First-principles data

PBEsol on HSE06 geometries gives a Ca_Ga-Zn_Ga pair in beta-Ga₂O₃ (charge -1, spin 1/2, on the Ga site with 4 O at a mean 1.84 Å and the Ga site with 6 O at a mean 2.00 Å, about C1 symmetry, nucleus: Ga with 4 O at 1.81 to 1.86 Å, 1.86 Å from the atom with the most spin) (remark: the isotropic part lacks core polarization) an isotropic ⁶⁹Ga hyperfine coupling a of -63.0 MHz and an axial ⁶⁹Ga hyperfine coupling b (A∥ = a + 2b) of -1.23 MHz.
DD-PBE0 on HSE06 geometries predicts that a Ca_Ga-Si_Ga pair in hexagonal GaN (charge +1, spin 1/2, about C1 symmetry, nucleus: Ga with 4 N at 1.92 to 1.96 Å, 1.96 Å from the atom with the most spin) (remark: the isotropic part lacks core polarization) has an isotropic ⁶⁹Ga hyperfine coupling a of -93.9 MHz and an axial ⁶⁹Ga hyperfine coupling b (A∥ = a + 2b) of 1.87 MHz.